formula, space group, system, expt., functional, remark, result
CoPt₃Ni₂, C2/m, "(100) slab, 19.4 Å thick", -, r²SCAN, -, surface energy 1.7 J m-2
CaLa₂Au₆, P6/mmm, -, -, PBEsol, -, electronic density of states near the Fermi level (within about 0.4 eV) 0.625 states/eV per atom; G_H 14.07 GPa; Hill-averaged Young's modulus 39.78 GPa; single-crystal elastic constant C11 144.7 GPa; single-crystal elastic constant C12 129.9 GPa; single-crystal elastic constant C13 54.39 GPa
Mo₂Pd₃, -, "(001)-oriented film, ~10 Å slab cut parallel to {100} of the cubic parent structure, with Ag occupying the outermost Pd sites", -, PBEsol, -, electronic density of states near the Fermi level (within about 0.2 eV) 1.016 states/eV per atom
Ba3WO6, C2/m, -, -, r²SCAN, -, electron band mass 0.76 m_0
Nb2WMo, P4/mmm, "neutral Mo-on-Nb antisite, 32-atom cell", -, HSE03, -, electronic density of states near the Fermi level (within about 0.4 eV) 0.583 states/eV per atom
Mn2Ni3Ge, R-3m, -, -, r²SCAN, -, electronic density of states near the Fermi level (within about 0.4 eV) 0.517 states/eV per atom; spin polarization near the Fermi level -17.95 %; highest spin magnetic moment among all atomic sites 4.027 Bohr magnetons
Pt₂AuZn₃, P4/mmm, "(110) slab, 6.0 Å thick", -, r2SCAN+SOC, doubtful: it includes the strain energy of another functional's geometry, surface energy 1.5 J m-2
CuCoS₂, -, "(11-20)-oriented film, thickness ≈ 12 Å, indices referred to the ordered cell, Cd substituted for the outermost Co", -, HSEsol, -, calculated band gap 0.0 eV
Cu₄SnSb, F-43m, "As_Sn, 1-in-4 replacement", -, BEEF-vdW, -, electronic density of states near the Fermi level (within about 0.4 eV) 0.348 states/eV per atom
V₃Ir₅, Amm2, "Rh_Ir (site 2 of 3), 1-in-20 replacement", -, HISS, "doubtful: the cells may be in different spin or electronic states, so their differences needn't come from the stated change", electronic density of states near the Fermi level (within about 0.4 eV) 0.454 states/eV per atom
TiVC, I-4m2, "(100) slab, 6.2 Å thick", -, r²SCAN, -, surface energy 2.1 J m-2
Al₄Se₃S₂, C2/m, -, -, r²SCAN, -, ΔH_f -0.8 eV per atom
PtPd₂Cu, Cmcm, "(001) slab, 5.7 Å thick", -, r2SCAN+D3(BJ), -, surface energy 2.3 J m-2
cubic BaNbO₃, -, -, "a = 4.085 Å (perovskite, first of two samples, powder diffraction)", PBEsol, -, a 4.073 Å
Y₃AgZn₂, P4/mmm, "(101) slab, 13.4 Å thick", -, r2SCAN+D3(BJ)-ATM, -, electron work function 3.4 eV
Ca₂Au₂MgZn₃Ga₂, C2, -, -, r²SCAN, -, ρ 7.005 g/cc; mean nearest-neighbour (NN) spacing 2.692 Å; a 5.822 Å; length of lattice vector b 11.78 Å; cell length c 5.812 Å; β angle of the conventional unit cell 97.20 °
NaRaIrH₆, F-43m, -, -, r2SCAN+rVV10+SOC, -, electron band mass 0.69 m_0
Ta5Mo4, I4/mmm, "(110) surface, 20.4 Å film", -, HSE06, -, electronic density of states near the Fermi level (within about 0.2 eV) 0.559 states/eV per atom
YSc₂N, R-3m, "(11-20) slab, 8.1 Å thick", -, PBEsol, -, electron work function 3.1 eV
Ti₂Ni₃Si₄, P2₁/c, "Hf_Ti, 1-in-8 replacement", -, LDA, -, electronic density of states near the Fermi level (within about 0.4 eV) 0.465 states/eV per atom
In₂GaSe₂S, P3m1, "Br_Se (site 2 of 4), 1-in-16 replacement", -, r2SCAN+D3(BJ), "doubtful: the moment doesn't fit the electron count, so bands are partly filled on this k-mesh", M_tot per cell 0.778 Bohr magnetons; highest spin magnetic moment among all atomic sites 0.069 Bohr magnetons
In4AlP3Sb2, I-4m2, "Ga substituting for In (next to 4 P), 1 in 12", -, LDA, -, calculated energy of the lowest unoccupied state relative to the highest occupied state 0.068 eV
Sr₃SiO₅, P4/ncc, "Mg_Sr (6-fold site), 1-in-12 replacement", -, M08-SO, -, calculated largest gap near E_F 7.149 eV; calculated energy of the lowest unoccupied state relative to the highest occupied state 7.149 eV
CoP₂O₇, C2, "neutral Co_P, 30-atom supercell", -, r2SCAN+rVV10, -, calculated energy of the lowest unoccupied state relative to the highest occupied state 0.069 eV